| compound | system | functional | remark | result |
|---|---|---|---|---|
| ZrO2 (polar orthorhombic Pca2₁) doped with Ga on 6.25% of the cation sublattice and charge-balanced by vacancies on 1.56% of O sites | (111)-oriented film at 0% biaxial strain, single Zr30Ga2O63 special quasirandom structure, lowest unconstrained polarization-switching path found for 32 formula units | DFT (r2SCAN) | not checked against measurements | barrier height for polarization switching 21.3 meV per formula unit |
| O-deficient orthorhombic Pca2_1 ZrO2 with uncompensated vacancies on 3.12% of the O sites | (001) film strained 0% biaxially, Zr32O62 model cell, O migrating across the cation planes during uniform switching via Pbcm | r2SCAN+rVV10 | not checked against measurements | barrier height for polarization switching 110.8 meV per formula unit; energy of the polarization-reversed state with respect to the starting state, for a fixed dopant arrangement 2.0 meV per formula unit; c-axis spontaneous polarization, half the polarization change on switching 64.4 μC cm⁻² |
| Ti-substituted Pca2₁ Hf0.5Zr0.5O2, 12.5% of cation sites | ε = -2% (biaxial), (111) film, Hf14Zr14Ti4O64 SQS supercell, uniform P reversal along the tetragonal-mediated path | DFT (r2SCAN) | not checked against measurements; the tetragonal structure is distorted | barrier height for polarization switching 34.7 meV per formula unit; energy of the polarization-reversed state with respect to the starting state, for a fixed dopant arrangement -0.9 meV per formula unit; c-axis spontaneous polarization, half the polarization change on switching 55.4 μC cm⁻² |
| wurtzite GaN with Ca on 8.33% of the cation sites and Ti on 8.33% of the cation sites | (0001) film at -2% biaxial strain, one quasi-random Ga40Ca4Ti4N48 cell, lowest unconstrained path found for polarization reversal in 48 formula units | DFT (LDA) | not checked against measurements | barrier height for polarization switching 101.4 meV per formula unit |
| polar orthorhombic (Pca21) Hf0.5Zr0.5O2 with uncompensated vacancies on 1.56% of the O sites | (111) film at +2% biaxial strain, one quasi-random Hf16Zr16O63 cell, uniform polarization reversal with the polar and spacer layers swapping roles | r2SCAN+rVV10 | not checked against measurements; another path to the same state is lower | barrier height for polarization switching 80.0 meV per formula unit |
| wurtzite AlN alloyed with Be and Ti at 8.33% and 8.33% of the cation sites, respectively | unstressed, one Al40Be4Ti4N48 SQS, uniform polarity inversion across the flat-layer hexagonal state | HSE06 on r2SCAN+rVV10 geometries | not checked against measurements | barrier height for polarization switching 158.3 meV per formula unit |
| wurtzite AlN alloyed with Zn and Zr at 16.7% and 16.7% of the cation sites, respectively | (0001)-oriented film at +2% biaxial strain, single Al32Zn8Zr8N48 special quasirandom structure, lowest unconstrained polarization-switching path found for 48 formula units | HSE06 on r2SCAN+rVV10 geometries | not checked against measurements | barrier height for polarization switching 60.0 meV per formula unit |
| wurtzite Al0.75Sc0.25N with compensating vacancies on 2.08% of the cation sites and compensating vacancies on 2.08% of the N sites | stress-free, one quasi-random Al35Sc12N47 cell, uniform polarization reversal through the layered hexagonal structure | DFT (LDA) | not checked against measurements | barrier height for polarization switching 56.0 meV per formula unit; energy of the polarization-reversed state with respect to the starting state, for a fixed dopant arrangement 2.4 meV per formula unit |